Computed values

[r2SCAN on r2SCAN+rVV10 geometries] bare Si0.5Ge0.5(100) slab with surface dimers buckled in a p(2 × 2) pattern, surface Si atom (bonded to 2 Si and Ge, and to F of the adsorbate; 0.4 Å below the adsorbate-free surface's top heavy atom) beside reacted ClF3 (split into Cl (on Ge) and 3 × F (on Si)), adsorbate coverage of 0.82 per nm² (remark: one random arrangement of the alloy; other products may be lower): Si Bader charge (ground state) = 0.87 e, Si Bader charge (core-hole state, incl. hole charge) = -0.04 e